Formula; Space group; System; Theory; Remark; Overall energy of reaction per atom etched [eV]
(100) facet of HfF4; -; reaction Hf* + 4 F* + 3 Htfac(g) → Hf vacancy + HfF(tfac)3(g) + 3 HF(g) (tfac = trifluoroacetylacetonate) at a top Hf atom (originally bonded to 6 F), lateral cell area of 1.52 nm²; rev-vdW-DF2//r2SCAN+rVV10; r2SCAN+rVV10 missed its lab check on which materials etch; 2.56
bulk ZrF4; C2/c; etch reaction ZrF4(s) + 4 iPrOH(g) → Zr(OiPr)4(g) + 4 HF(g); HSE06-D3(BJ)//r2SCAN+rVV10; only r2SCAN+rVV10 has a lab check's verdict; 3.85